Calculated properties

wurtzite AlN with As on 8.33% of the anion sites (stress-free, Al48N44As4 cell) was studied in r²SCAN (remark: not checked against measurements), where its cell length a equals 3.180 Å and its c-axis lattice parameter equals 5.089 Å.

Within r²SCAN, polar orthorhombic (Pca21) ZrO2 with S on 3.12% of the anion sites (Zr<sub>32</sub>O<sub>62</sub>S<sub>2</sub> periodic cell, no epitaxial constraint, relaxed lattice) (remark: not checked against measurements) is found to have a cell length a of 5.317 Å, a cell length b of 5.107 Å and a c-axis lattice parameter of 5.113 Å.

Within HSE06, Al<sub>0.67</sub>Sc<sub>0.33</sub>N (wurtzite), Ca content 4.17% and Ti content 4.17% of cation sites (σ = 0, single SQS configuration, Al<sub>28</sub>Sc<sub>16</sub>Ti<sub>2</sub>Ca<sub>2</sub>N<sub>48</sub>) (remark: not checked against measurements) is found to have a cell length a of 3.303 Å and a c-axis lattice parameter of 5.008 Å.

polar orthorhombic (Pca21) Hf0.5Zr0.5O2 with Al on 12.5% of the cation sites and compensating vacancies on 3.12% of the O sites ((001) film at 0% biaxial strain, one quasi-random Hf14Zr14Al4O62 cell) was studied in PBEsol (remark: not checked against measurements; the polar phase is strongly distorted; a more distorted form of the stress-free polar phase is lower), where its cell length a equals 5.218 Å, its cell length b equals 4.995 Å and its c-axis lattice parameter equals 5.026 Å.

the perovskite compound BaZrO<sub>3</sub> ((001) epilayer with -2% biaxial strain, sp. gr. I4/mcm, pseudocubic a ≤ b) was studied in LDA (remark: not checked against measurements), where its a-axis length equals 4.063 Å, its unit-cell dimension b equals 4.063 Å, its c-axis lattice constant equals 4.211 Å, its volume per f.u. equals 69.51 Å3 and its average bond angle at anions shared by neighboring octahedra equals 168.4 degrees.

rock-salt GaN co-doped with 4.17 at.% Mg and 4.17 at.% Hf (cation basis) (σ = 0, single SQS configuration, Ga<sub>44</sub>Mg<sub>2</sub>Hf<sub>2</sub>N<sub>48</sub>) was studied in LDA (remark: not checked against measurements), where its cell length a equals 4.206 Å.

Hf-substituted perovskite SrTiO<sub>3</sub> (6 Hf on Ti sites per 8 formula units) (SG P21, 1 SQS cell, unstressed, pc axes a ≤ b ≤ c) was studied in PBEsol (remark: not checked against measurements), where its a-axis length equals 4.026 Å, its unit-cell dimension b equals 4.029 Å, its c-axis lattice constant equals 4.039 Å, its volume per f.u. equals 65.51 Å3, its average bond angle at anions shared by neighboring octahedra equals 159.3 degrees and its max. cell-angle deviation from 90° equals 0.1 degrees.

Within PBEsol, zinc blende GaN co-doped with 16.7% Mg and 16.7% Hf on the cation sites (σ = 0, single SQS configuration, Ga<sub>32</sub>Mg<sub>8</sub>Hf<sub>8</sub>N<sub>48</sub>) (remark: not checked against measurements) is found to have a cell length a of 4.603 Å.

Within PBEsol, rutile-type TiO<sub>2</sub> with 1 substitutional Al on the Ti sublattice and 1 interstitial H per 8-formula-unit cell (lowest-energy site configuration examined, film of (110) orientation biaxially strained to -2%, P1 space group, axes as in ideal rutile with b ≥ a) (remark: not checked against measurements) is found to have an a-axis length of 4.494 Å, a unit-cell dimension b of 4.654 Å, a c-axis lattice constant of 2.876 Å, a volume per f.u. of 30.04 Å3 and a max. cell-angle deviation from 90° of 2.8 degrees.

Within r²SCAN, La-substituted polar orthorhombic Hf<sub>0.5</sub>Zr<sub>0.5</sub>O<sub>2</sub> with La on 12.5% of cation sites and 3.12% of the O sites vacant to compensate it (σ = 0, single SQS configuration, Hf<sub>14</sub>Zr<sub>14</sub>La<sub>4</sub>O<sub>62</sub>) (remark: not checked against measurements) is found to have a cell length a of 5.308 Å, a cell length b of 5.125 Å and a c-axis lattice parameter of 5.172 Å.

Within PBEsol, Ti-doped polar orthorhombic Hf<sub>0.5</sub>Zr<sub>0.5</sub>O<sub>2</sub> (Pca2₁) with Ti on 12.5% of cation sites ((001) layer biaxially strained by 0%, one Hf<sub>14</sub>Zr<sub>14</sub>Ti<sub>4</sub>O<sub>64</sub> quasirandom cell, no configurational averaging) (remark: not checked against measurements) is found to have a cell length a of 5.225 Å, a cell length b of 4.992 Å and a c-axis lattice parameter of 5.029 Å.

Sr-doped rocksalt ZnO with 16.7% of the cation sites substituted (σ = 0, single SQS configuration, Zn<sub>40</sub>Sr<sub>8</sub>O<sub>48</sub>) was studied in r2SCAN+rVV10 (remark: not checked against measurements), where its cell length a equals 4.466 Å.

layered hexagonal (held flat) AlN with Zn on 25% of the cation sites and Si on 25% of the cation sites (stress-free, one quasi-random Al24Zn12Si12N48 cell) was studied in LDA (remark: not checked against measurements), where its cell length a equals 3.252 Å and its c-axis lattice parameter equals 4.225 Å.

anatase TiO2 ((001) film clamped to the lattice of CaRuO3, space group I41/amd, the ideal anatase cell's axes a ≤ b) was studied in PBEsol (remark: not checked against measurements), where its a-axis length equals 3.808 Å, its unit-cell dimension b equals 3.808 Å, its c-axis lattice constant equals 9.410 Å and its volume per f.u. equals 34.12 Å3.

Within r2SCAN+rVV10, rock-salt AlN co-doped with 8.33 at.% Ca and 4.17 at.% V (cation basis) (σ = 0, single SQS configuration, Al<sub>42</sub>Ca<sub>4</sub>V<sub>2</sub>N<sub>48</sub>) (remark: not checked against measurements) is found to have a cell length a of 4.123 Å.

Al- and V-codoped o-ZrO<sub>2</sub> (Pca2₁), Al at 9.38% and V at 9.38% of the cation sublattice (σ = 0, single SQS configuration, Zr<sub>26</sub>Al<sub>3</sub>V<sub>3</sub>O<sub>64</sub>) was studied in r²SCAN (remark: not checked against measurements; the polar phase is strongly distorted), where its cell length a equals 5.344 Å, its cell length b equals 5.007 Å and its c-axis lattice parameter equals 5.059 Å.

the (11-20)-oriented 180° domain wall in Al<sub>0.750</sub>Yb<sub>0.250</sub>N with the wurtzite structure (armchair inversion domain wall, one random 240-site supercell) was studied in r2SCAN+rVV10, where its monodomain lattice parameter a equals 3.263 Å and its single-domain lattice parameter c equals 5.107 Å.

wurtzite ZnO with Mg on 33.3% of the cation sites ((0001) film at -1% biaxial strain, one quasi-random Zn32Mg16O48 cell) was studied in PBEsol (remark: not checked against measurements), where its cell length a equals 3.212 Å and its c-axis lattice parameter equals 5.232 Å.

Within PBEsol, anatase TiO<sub>2</sub> co-doped with 4 Al and 4 Sb on Ti sites per 8 formula units (lowest-energy configuration found, relaxed to zero stress, space group P2/c, parent anatase axes with a ≤ b) (remark: not checked against measurements) is found to have an a-axis length of 3.813 Å, a unit-cell dimension b of 3.813 Å, a c-axis lattice constant of 9.518 Å, a volume per f.u. of 34.60 Å3 and a max. cell-angle deviation from 90° of 0.2 degrees.

Within r²SCAN, La-doped wurtzite Al<sub>0.67</sub>Sc<sub>0.33</sub>N with La on 8.33% of cation sites ((0001) layer biaxially strained by 0%, one Al<sub>28</sub>Sc<sub>16</sub>La<sub>4</sub>N<sub>48</sub> quasirandom cell, no configurational averaging) (remark: not checked against measurements) is found to have a cell length a of 3.334 Å and a c-axis lattice parameter of 5.114 Å.

Within r2SCAN+rVV10, Sr-substituted polar orthorhombic ZrO<sub>2</sub> with Sr on 6.25% of cation sites and 3.12% of the O sites vacant to compensate it ((001) layer biaxially strained by 0%, one Zr<sub>30</sub>Sr<sub>2</sub>O<sub>62</sub> quasirandom cell, no configurational averaging) (remark: not checked against measurements) is found to have a cell length a of 5.293 Å, a cell length b of 5.067 Å and a c-axis lattice parameter of 5.134 Å.

Within r²SCAN, ZB Al<sub>0.75</sub>Sc<sub>0.25</sub>N:Zn (Zn on 12.5% of cation sites, compensating V_N on 4.17% of N sites) (σ = 0, single SQS configuration, Al<sub>30</sub>Sc<sub>12</sub>Zn<sub>6</sub>N<sub>46</sub>) (remark: not checked against measurements) is found to have a cell length a of 4.533 Å.

CoSi<sub>2</sub> (Fm-3m, No. 225) (fluorite-type structure, under a constant hydrostatic pressure of 8 GPa) was studied in PBEsol, where its cell length a equals 5.248 Å. Experiment gives CoSi2 (cubic, Fm-3m) at ambient pressure a = 5.364 Å.

1T-IrTe<sub>2</sub> was studied in PBEsol (remark: without dispersion, so weakly bound layers or chains may lie too far apart), where its cell length a equals 3.937 Å and its c-axis lattice parameter equals 5.330 Å. In the lab, IrTe2 (P-3m1) shows a = 3.93, c = 5.393 Å (CdI2 type).